First-principles data

We ran HSE06 hybrid DFT on BaSr2Br5Cl (Pm) and found that its atomic volume is 30.8 Å³ per atom.

When Cs2CuScI6 (Fm-3m) is calculated with r2SCAN+rVV10, the atomic volume is 37.9 Å³ per atom.